DFT results

Fe5Ga2Si (I4/mmm, #139), substitutional Hg impurity at the Ga site (Hg_Ga), doped with 25% mercury / PBEsol+DMFT / largest lasting moment of a d shell in the paramagnet 2.167 μB / largest instantaneous moment of a d shell 2.496 μB
YAlN2 (Pna21, #33) / HISS+SOC / calculated band gap 4.12 eV
PuGe3 (Pm-3m, #221), (111) slab, 9.7 Å slab / PBEsol+D3(BJ) (remark: not the ground state) / magnetic moment 1.31 μB/atom
In2GaTe2Se (C2, #5), substitutional S impurity at the Se site (S_Se), on 1 of 5 sublattice sites / r2SCAN / lattice constant a 7.364 Å / lattice constant b 12.65 Å / lattice constant c 4.251 Å / mean distance from the doped site to its 6 nearest neighbours 2.855 Å / change in volume per atom -0.595 %
Ti7Al6 (R-3m, #166), neutral vacant Ti site (Va_Ti) (6-fold site), 52-atom supercell / BEEF-vdW / density of states within about 0.4 eV of the Fermi level 0.872 states/eV per atom
MgCd3Te4 (Cm) / PBEsol / volume 34.0 Å³/atom
Ca3Ni7Ge2 (R-3m) / PBEsol / elastic constant C33 214.8 GPa / elastic constant C44 54.49 GPa / highest zone-centre vibration of the computed cell 307.9 cm⁻¹ / Poisson's ratio (Hill average) 0.284 / longitudinal speed of sound in a polycrystal 5.360 km/s / transverse speed of sound in a polycrystal 2.945 km/s
Ta3Nb3AsP5 (Cm, #8), neutral P antisite on the Ta site (P_Ta) (site 1 of 3), 36-atom host supercell, chemical potentials taken from the elemental phases / r2SCAN / formation energy 4.33 eV